[r2SCAN] 4H-silicon carbide, C-site vacancy complexed with H in an interstitial position, at the h site of C, total magnetic moment 0 μ_B for q = +3 and 1 μ_B for q = +2, metastable configuration for q = +3 (remark: one charge is never the lowest (negative U)): ΔQ (+3/+2) = 1.35 amu^½ Å, largest shift in atomic position between the relaxed +3 and +2 charge states = 0.72 angstrom
[HISS] monoclinic hafnia, O-site vacancy complexed with H in an interstitial position, O site with 4 Hf ligands, mean bond length 2.20 Å, net spin moment 0 μB when the charge is -1 and 1 μB when it is -2: ΔQ (-1/-2) = 2.27 amu^½ Å, largest shift in atomic position between the relaxed -1 and -2 charge states = 0.11 angstrom
[HISS] ZB gallium arsenide, C-for-As substitution complexed with an As-site vacancy, net magnetization 0 μB (q = +2), 1 μB (q = +1) (remark: one charge is never the lowest (negative U)): ΔQ (+2/+1) = 5.23 amu^½ Å, largest shift in atomic position between the relaxed +2 and +1 charge states = 0.54 angstrom
[r2SCAN] beta-Ga2O3 in C2/m, Al on Ga's site next to a vacancy of O, on the O site with 3 Ga neighbours at a mean 1.91 Å and the Ga site with 6 O neighbours at a mean 2.00 Å, net spin 0 μB at charge +2 and 1 μB at charge +1, in a metastable form at charge +2 (remark: one charge is never the lowest (negative U); the pair isn't bound at some charges): ΔQ (+2/+1) = 9.25 amu^½ Å, largest shift in atomic position between the relaxed +2 and +1 charge states = 1.04 angstrom
[HISS] corundum (aluminum oxide), Al interstitial, net magnetization 0 μB (q = +3), 1 μB (q = +2) (remark: one charge is never the lowest (negative U)): ΔQ (+3/+2) = 2.87 amu^½ Å, largest shift in atomic position between the relaxed +3 and +2 charge states = 0.30 angstrom
[HISS] wurtzite GaN in P63mc, Zn on Ga's site next to a vacancy of Ga, net spin 0 μB at charge 0 and 1 μB at charge -1, in a metastable form at charge -1 (remark: the same atoms are lower as another defect): ΔQ (0/-1) = 2.15 amu^½ Å, largest shift in atomic position between the relaxed 0 and -1 charge states = 0.12 angstrom
[HISS] β-silicon nitride, Hf-for-Si substitution complexed with a Mg-for-Si substitution, net magnetization 1 μB (q = -1), 0 μB (q = -2): ΔQ (-1/-2) = 1.46 amu^½ Å, largest shift in atomic position between the relaxed -1 and -2 charge states = 0.13 angstrom